1. single W adatom on a single pseudomorphic layer of Mo on Ru(0001): PBEsol (remark: the same calculation in r2SCAN+rVV10 missed its lab check on metal adatoms; the added element's arrangement is assumed) adsorption energy from the free atom (negative if bound) -7.413 eV
2. hydroxylated α-Al$_2$O$_3$(0001) (15.3 bridging OH per nm²) with adsorbed SiF$_4$, coverage 0.73 per nm², intact: r2SCAN+rVV10 (remark: a bond of the surface opens) shortest bond from adsorbate Si to surface O 1.72 Å, shortest hydrogen bond (O-H···F, from the surface's H to the acceptor) 1.76 Å, largest change in Si-F bond length on adsorption 0.121 Å
3. a-InZnO (In:Zn = 1:3), In atom (with a share of the trapped electrons; neighbours O at 2.17, 2.18, 2.18 and 2.28 Å; nearest metal Zn at 2.86 Å; 1.93 Å from the defect) at an O vacancy (charge 0; the missing O was bonded to 2 In and 2 Zn; nearest metals Zn at 1.6 Å, Zn at 1.8 Å, In at 1.9 Å, In at 2.8 Å and Zn at 2.9 Å): r2SCAN ΔSCF (remark: not checked against measurements; a learned potential made the glass) core-level In 3d binding-energy shift (relative to its element's mean in the defect-free film) 0.05 eV
4. wurtzite ZnO (P6$_3$mc), complex of a missing O atom and N at the O position, charge -1: r2SCAN (remark: such values missed their lab check) initial-state O 1s binding-energy shift from the perfect crystal (mean over 2 atoms 2.8 Å from the defect's centre) -0.52 eV, initial-state O 1s binding-energy shift from the perfect crystal (mean over 2 atoms 3.5 Å from the defect's centre) -0.34 eV, initial-state O 1s binding-energy shift from the perfect crystal (one atom 3.9 Å from the defect's centre) -0.37 eV, initial-state O 1s binding-energy shift from the perfect crystal (mean over 2 atoms 4.2 Å from the defect's centre) -0.34 eV, initial-state O 1s binding-energy shift from the perfect crystal (mean over 2 atoms 4.5 Å from the defect's centre) -0.33 eV
5. gas-phase dissociative electron attachment e⁻ + nBu → nPr⁻ + CH2, parent molecule: butyl radical: CCSD(T)//ωB97X-D3(BJ) (remark: not checked against measurements) thermochemical threshold energy at 0 K 4.18 eV
6. gaseous WSF4, name: tetrafluorosulfidotungsten: B2GP-PLYP-D3(BJ)//ωB97X-D3(BJ) (remark: not checked against measurements) vertical ionization energy 11.85 eV, adiabatic ionization energy 11.19 eV, vertical electron affinity 1.72 eV, adiabatic electron affinity 2.19 eV, anion vertical detachment energy 2.64 eV
7. amorphous In-Zn oxide (In:Zn = 1:1), O atom (bonded to 2 In and 2 Zn; 3.15 Å from the defect) at interstitial H (charge -1; as H on metal; nearest metals In at 1.7 Å, In at 1.9 Å, In at 2.7 Å, In at 2.8 Å and In at 3.4 Å): HSE06 on r2SCAN geometries (remark: such values missed their lab check; a learned potential made the glass; usually not the lowest form at this charge) quadrupole coupling C_Q of ¹⁷O -3.44 MHz
8. gaseous CFCl2I, name: dichlorofluoroiodomethane: ωB97M-V//ωB97X-D3(BJ) change in the cation's energy on relaxing from the neutral's geometry -0.19 eV, change in the anion's energy on relaxing from the neutral's geometry -1.11 eV
9. bare Si(100), with buckled dimers (p(2×2)) versus amorphous Si3N4 with 4.3 NH2 and 4.3 NH per nm², initial uptake of Si2H6 with no inhibitor, precursor at 10 Pa: transition-state theory on optB88-vdW//r2SCAN+rVV10 (no better than guessing on published processes) (remark: r2SCAN+rVV10 missed its lab check on sticking probabilities; first steps on ideal surfaces, not a film's selectivity; one patch of a glass that a learned potential made; the slab has a lower form; this approach missed its lab check on selectivity; uptake on Si3N4 may be too low) log10 of the uptake rate on bare Si over that on Si3N4 (400 °C) 7.6
10. beta-Ga$_2$O$_3$ (C2/m), Ga self-interstitial, in its lowest form at each charge: DD-r2SCAN (remark: not checked against measurements) relaxation volume (charge +1, Fermi level at the valence band top) 18.7 Å³, relaxation volume (charge +1, Fermi level at the conduction band bottom) 25.9 Å³, slope of the formation energy with tensile biaxial strain in the (001) plane (charge +1, Fermi level at the valence band top) -318 meV/%, slope of the formation energy with tensile strain under uniaxial stress along [100] (charge +1, Fermi level at the valence band top) -112 meV/%
11. gaseous Pd(allyl)F, name: (allyl)fluoropalladium: CCSD(T)//ωB97X-D3(BJ) (remark: not checked against measurements) vertical ionization energy 9.39 eV, adiabatic ionization energy 9.07 eV, vertical electron affinity 0.71 eV, adiabatic electron affinity 1.17 eV, anion vertical detachment energy 1.50 eV
12. pristine TiN(100), reaction [C2H3O2]* + Ru(tmm)(CO)3 → [C2H3O2]Ru(tmm)(CO)2* + CO (Ru(tmm)(CO)3 = tricarbonyl(trimethylenemethane)ruthenium) at a full inhibitor layer of acetic acid (bound by AcOH → C2H3O2* + ½ H2; 5.6 per nm²), less one molecule per cell,, 1.78 nm² cell, gas at 10 Pa: transition-state theory on rev-vdW-DF2//r2SCAN+rVV10 (remark: not checked against measurements; an upper limit; from a constrained structure, not a true saddle; other bonds change too; the final products' energy is unknown; the true top may be higher; with estimated vibrations) log10 of the net rate per site in s⁻¹, ignoring competing reactions (150 °C) -16.0, log10 of the net rate per site in s⁻¹, ignoring competing reactions (250 °C) -13.0, log10 of the net rate per site in s⁻¹, ignoring competing reactions (350 °C) -11.0